Calculated properties

r2SCAN gives a defect pair of the H interstitial and La at the Zr position in ordered Hf<sub>0.5</sub>Zr<sub>0.5</sub>O<sub>2</sub> (#7) (polar orthorhombic phase, Hf and Zr in alternate (001) planes, charge -2) (remark: such values missed their lab check, which had only other elements) an initial-state ΔBE(Zr 3d) vs. defect-free crystal (single atom at r = 2.6 Å from defect center) of -0.23 eV.